DFT results

Crystal, System, Method, Remark, Result
reaction Al(acac)Cl2* → Al(acac)Cl* + Cl* on Al-terminated θ-CuAl2(001), acac: acetylacetonate, harmonic transition-state theory on optB88-vdW//rev-vdW-DF2, the same calculation in rev-vdW-DF2 missed its lab check on barriers; an adsorbate has partly split, log₁₀ of the forward rate constant kf (s⁻¹) at 200 °C 9.4; log₁₀ of the forward rate constant kf (s⁻¹) at 300 °C 10.0; log₁₀ of the forward rate constant kf (s⁻¹) at 400 °C 10.4
reaction MoCp2* + O* → Mo(Cp)* + cyclo[CH(O)CHCHCHCH]* on Mo(321), -, harmonic transition-state theory on rev-vdW-DF2, "this method missed its lab check on barriers; the barrier may be far too high, as the path may not begin at the reactant's lowest pose; only an estimate, as no saddle converged", "log10 of the forward rate constant in s⁻¹ at 200 °C, per site at unit coverages -16.3; log10 of the forward rate constant in s⁻¹ at 300 °C, per site at unit coverages -11.0; log10 of the forward rate constant in s⁻¹ at 400 °C, per site at unit coverages -7.3; log₁₀(k_−1/s⁻¹), reverse step, per site with θ = 1 for each reacting adsorbate, T = 300 °C 1.8"